Simulation summary

Compound	Symmetry	Functional	Remark	E_mix (ref. CaBiBO4 and CaBiAlO4, both C2/m) [meV/atom]
Ca2Bi2AlBO8	Cm	PBEsol	doubtful: the cell and its end members may not have kept one structure	20.23